Simulation summary

crystal, space group, system, method, result
sodium iron arsenide, P4/nmm, "neutral sodium vacancy, 24-atom cell, from the pure elements", r2SCAN+rVV10, formation energy 1.05 eV
Al6As3P2Sb(010) surface, Cm, 12.1 Å film, HSE06@PBE, ionisation energy 5.61 eV
FeTi2S2Se2, C2/m, -, PBEsol, "density of states at the Fermi level 0.514 states/eV per atom; G_Hill 81.97 GPa; Young's modulus (Voigt–Reuss–Hill average) 199.6 GPa; Voigt-Reuss-Hill Poisson ratio ν_VRH 0.217; longitudinal wave velocity of the polycrystalline aggregate 6.319 km s⁻¹; speed of sound (shear waves, polycrystal) 3.797 km s⁻¹"
hafnium(IV) telluride, P-3m1, "two-dimensional (2D) nanosheet, 5 layers", revPBE, electron work function 4.63 eV